Simulation summary

[PET-MAD-S 1.6 (machine-learned potential)] hexagonal Ta₂InC (P6₃/mmc): E_f = -0.47 eV/atom